AlB₄N₅ in I4̄m2, #119; HLE17; hole mass (harmonic mean over directions): 1.009 m_e
ordered Mg₀.₂Zn₀.₈S₀.₆Te₀.₄ in R3m, #160; DFT (r2SCAN); hole mass (harmonic mean over directions): 0.418 m_e
MgCs₂I₃Cl in Immm, #71; DFT-PBEsol (remark: doubtful); hole mass (harmonic mean over directions): 3.737 m_e
Zn₂HgTe₃ in Imm2, #44; optB88-vdW (remark: doubtful: the gap is so narrow that the bands may be inverted); hole mass (harmonic mean over directions): 0.057 m_e
CoVSi in F4̄3m, #216; DFT-PBEsol; hole mass (harmonic mean over directions): 0.685 m_e; shear modulus (Hill average): 112.3 GPa; Young's modulus (Hill average): 285.7 GPa; elastic constant C11: 347.0 GPa; elastic constant C12: 139.0 GPa
CdB₂SiO₆ in R3̄, #148; DFT (r2SCAN); hole mass (harmonic mean over directions): 1.675 m_e
Te₃SeO₈ in Pm, #6; r2SCAN+D3(BJ); hole mass (harmonic mean over directions): 1.498 m_e; highest zone-centre vibration of the computed cell: 860.4 cm⁻¹
ScLa₃Se₄O₄ in C2, #5; DFT (r2SCAN) (remark: doubtful); hole mass (harmonic mean over directions): 0.455 m_e
LiLa2CuO2Se2 in P-4m2; PBEsol+D3(BJ); hole mass (harmonic mean over directions): 0.582 m_e; shear modulus (Hill average): 51.51 GPa; Young's modulus (Hill average): 129.0 GPa; elastic constant C11: 178.8 GPa; elastic constant C12: 51.96 GPa
ordered Cd₀.₁₂₅Zn₀.₈₇₅S₀.₈₇₅Se₀.₁₂₅ in P3m1, #156; rMS-RPBEl; hole mass (harmonic mean over directions): 0.492 m_e
BaOBr in C2/m, #12; mBEEF (remark: doubtful); hole mass (harmonic mean over directions): 6.873 m_e
MgNa₂KH₅ in Immm, #71; AM05; hole mass (harmonic mean over directions): 1.009 m_e